DFT results

Task: estimate the r²SCAN result for Co4CuAgSn8 (space group C2/m).
Answer: formation energy 0.07 eV/atom